Calculated properties

K2TaNbO6 (space group Cm), -1% uniaxial strain along [001]; DFT (PBEsol); E_strain 0.805 meV per atom